Task: estimate the DFT-PBE result for AlVO4 (aluminum orthovanadate) [I-4m2, No. 119] (remark: doubtful).
Answer: CBM effective mass 0.45 mₑ

Q: What does SCAN give for SnCdSi2O6 [C2/c, No. 15] (on the lattice of SnZnSi2O6)?
A: The computed min. direct gap is 3.293 eV.